Computed values

Pd3Cu2In (Cmmm), (010) surface, 6.2 Å film / GGA-PBEsol / surface energy: 1.39 J/m2
(110)-oriented BaGeP2 surface (I-42d), 20.3 Å film / r²SCAN / surface energy: 0.49 J/m2
(10-11)-oriented SrOs2O6 surface (P-31m), 13.6 Å film / HSE (remark: doubtful: it includes the strain energy of another functional's geometry) / surface energy: 0.40 J/m2
(11-20)-oriented ordered Sc0.5In0.5N surface (P3m1), 7.1 Å film / N12 (remark: doubtful: it includes the strain energy of another functional's geometry) / surface energy: 1.40 J/m2
YSc2Hf3N6 (C2/m), (010) surface, 14.4 Å film / HSE (remark: doubtful: it includes the strain energy of another functional's geometry) / surface energy: 3.14 J/m2
(101)-oriented AuAgIn4 surface (P4/mmm), 7.6 Å film / LDA (remark: doubtful: it includes the strain energy of another functional's geometry) / surface energy: 0.73 J/m2
(001)-oriented NiPS surface (P21/c), 10.9 Å film / r2SCAN+rVV10 / surface energy: 0.65 J/m2
(010)-oriented NpPt surface (Cmcm), 5.1 Å film / PET-OMat-S (machine-learned potential) / surface energy: 0.87 J/m2